BaTiO3(11-20) [R3m] covered by PbTiO3(100) [P4mm] / r2SCAN+rVV10 with HSE06 band edges / E_v(PbTiO3) - E_v(BaTiO3) 1.25 eV / E_c(PbTiO3) - E_c(BaTiO3) 0.438 eV
orthorhombic Cd3TeS2 (space group Fdd2) / derived from HSE06 and from an estimate of the branch point (r2SCAN+rVV10) / shifted branch-point energy relative to the valence band maximum 1.350 eV
MgAg(110) [Pm-3m] on top of AlN(10-10) [P6_3mc] / r2SCAN+rVV10 / shortest nearest-neighbor distance across the interface 2.16 Å / interfacial dipole shift -0.0195 eV
Ti2N(110) [P4_2/mnm]/AlGaN2(100) [Pmc2_1] [wurtzite (11-20)] stack / r2SCAN+rVV10 with HSE06 band edges (remark: this method failed a lab check: a barrier's change between two metals on one substrate) / Schottky barrier to the conduction band 1.67 eV / Schottky barrier to the valence band 2.72 eV
Li2S(110) [Fm-3m] covered by GaAs(110) [F-43m] / r2SCAN+rVV10 with HSE06 band edges / E_v(GaAs) - E_v(Li2S) 2.30 eV / E_c(GaAs) - E_c(Li2S) -0.717 eV
cubic HfTi3Fe4Sb4 (space group P-43m) / r2SCAN, for its lowest face / surface energy 1.52 J m-2 / WF 4.08 eV
Pd(001) on Al2O3(100) (β-gallia structure) / r2SCAN+rVV10 (remark: this method failed a lab check: a work of adhesion's change between two substrates) / W_sep 0.860 J m-2 / work of adhesion W_ad (at most 2γ_metal) 0.865 J m-2 / contact angle θ 126 deg [experiment: Pd on Al2O3: work of adhesion = 0.735 J/m² (liquid metal, at metal's melting point)]
Zr on CdSe(10-10) / r2SCAN with HSE06 band edges (remark: this method failed a lab check: a barrier's change between two contacts on one III–V crystal; this method failed a lab check: a barrier's change between two nitrides or other such compounds on Si or Ge) / Schottky barrier to the conduction band -0.351 eV / Schottky barrier to the valence band 1.77 eV
Fe(110) [Im-3m] on top of C(110) [Fd-3m] / r2SCAN+rVV10 / shortest nearest-neighbor distance across the interface 2.05 Å
PrCd(100) [Pm-3m]/AlSb(100) [F-43m] stack, lattice match 2 / r2SCAN+rVV10 with HSE06 band edges (remark: this method failed a lab check: a barrier's change between two metals on one substrate; 4f levels left out) / Schottky barrier to the conduction band 0.789 eV / Schottky barrier to the valence band 0.765 eV
Ti(0001) on YOF(0001) (rhombohedral oxyfluoride structure) / r2SCAN+rVV10 (remark: this method failed a lab check: a work of adhesion's change between two substrates) / W_sep 1.03 J m-2 / work of adhesion W_ad (at most 2γ_metal) 1.03 J m-2 / contact angle θ 125 deg
W2ReC3 (space group P-6m2) / r²SCAN / V/N 10.2 Å³/atom
film of Pd on BeTe(110) / r2SCAN with HSE06 band edges (remark: this method failed a lab check: a barrier's change between two contacts on one III–V crystal; this method failed a lab check: a barrier's change between two nitrides or other such compounds on Si or Ge) / Schottky barrier to the conduction band 1.90 eV / Schottky barrier to the valence band 0.508 eV
Co2MnSi(111) [Fm-3m] on top of HgF2(111) [Fm-3m] / r2SCAN+rVV10 (remark: this method failed a lab check: work of separation) / W_sep 2.37 J m-2
YZn(100) [Pm-3m] on top of LiCl(100) [Fm-3m], lattice match 2 / r2SCAN+rVV10 / shortest nearest-neighbor distance across the interface 2.77 Å / interfacial dipole shift 0.755 eV
tetragonal Tl2Cd5Te3F6 (space group I-4m2) / r2SCAN+rVV10 / V/N 23.3 Å³/atom
Fm-3m Cu(110) on Pnma LaYO3(001) / r2SCAN+rVV10 / shortest nearest-neighbor distance across the interface 2.02 Å
cubic Ti6AuIn (space group Pm-3) / r²SCAN / D_calc 7.24 g/cm³ / energy above the lowest-energy combination of other phases 15 meV atom⁻¹ / energy of cohesion 4.52 eV atom⁻¹ / density of states at the Fermi energy 0.93 per eV per atom
KMgF3(110) [Pm-3m] on top of CoAl2O4(110) [Fd-3m], lattice match 2 / r2SCAN+rVV10 / W_sep 2.12 J m-2 / shortest nearest-neighbor distance across the interface 1.92 Å / interfacial dipole shift -1.40 eV
AlInN2(010) [Pmc2_1] [wurtzite (10-10)] covered by AlGaN2(100) [Pmc2_1] [wurtzite (11-20)] / r2SCAN+rVV10 with HSE06 band edges / E_v(AlGaN2) - E_v(AlInN2) -0.593 eV / E_c(AlGaN2) - E_c(AlInN2) 1.28 eV
P42/mnm MgF2(100) on P2/c GdTaO4(010) / r2SCAN+rVV10 / W_sep 1.40 J m-2 / shortest nearest-neighbor distance across the interface 2.09 Å / interfacial dipole shift 0.847 eV
BiInO3(010) [Pna2_1] covered by InP(110) [F-43m] / r2SCAN+rVV10 with HSE06 band edges / E_v(InP) - E_v(BiInO3) 1.27 eV / E_c(InP) - E_c(BiInO3) -1.18 eV
BaSnO3(100) [Pm-3m] on top of BaTiO3(100) [Amm2] / r2SCAN+rVV10 / W_sep 2.77 J m-2 / shortest nearest-neighbor distance across the interface 1.97 Å / interfacial dipole shift -3.09 eV
orthorhombic ScTi3V4W4B8C4 (space group Pmm2) / r²SCAN / V/N 10.1 Å³/atom
SrF2(111) [Fm-3m] on top of ThO2(111) [Fm-3m] / r2SCAN+rVV10 / W_sep 1.40 J m-2 / shortest nearest-neighbor distance across the interface 2.51 Å / interfacial dipole shift -0.298 eV
CoAl(110) [Pm-3m]/GaF3(10-14) [R-3c] stack / r2SCAN+rVV10 with HSE06 band edges (remark: this method failed a lab check: a barrier's change between two metals on one substrate) / Schottky barrier to the conduction band 1.80 eV / Schottky barrier to the valence band 5.96 eV
Cu(100) [Fm-3m] on top of ScGe(111) [Cmcm] / r2SCAN+rVV10 / W_sep 2.37 J m-2 / shortest nearest-neighbor distance across the interface 2.31 Å / contact potential difference 0.465 eV
BeGa2SiAs4 (space group I-4) / r²SCAN / net magnetic moment μ 0.00 Bohr magnetons per atom
hexagonal Hf2V3Si (space group P6_3/mmc) / GGA-PBEsol / E_f -0.33 eV atom⁻¹
BiScO3/CaSnO3 on Sr0.5Pb0.5TiO3(001) / a dielectric-dependent hybrid + spin-orbit coupling / E_v(BiScO3) - E_v(CaSnO3) 1.70 eV / theoretical bandgap of BiScO3 3.62 eV / theoretical bandgap of CaSnO3 5.13 eV
PbTiO3(100) [P4mm] on top of Pb2ZrTiO6(110) [I4mm] [perovskite (100)] / r2SCAN+rVV10 / W_sep 2.43 J m-2 / shortest nearest-neighbor distance across the interface 2.00 Å / interfacial dipole shift 0.297 eV
Cd0.5625Zn0.4375Se/Zn0.3125Cd0.25Mg0.4375Se on InP(001) / HSE06 + spin-orbit coupling / E_c(Zn0.3125Cd0.25Mg0.4375Se) - E_c(Cd0.5625Zn0.4375Se) 0.444 eV / E_v(Cd0.5625Zn0.4375Se) - E_v(Zn0.3125Cd0.25Mg0.4375Se) 0.350 eV / theoretical bandgap of Cd0.5625Zn0.4375Se 1.68 eV / theoretical bandgap of Zn0.3125Cd0.25Mg0.4375Se 2.48 eV